DFT results

Calculations on MgCoAlO₄ [Imma] with r2SCAN+U yield a bulk elastic modulus of 207 GPa.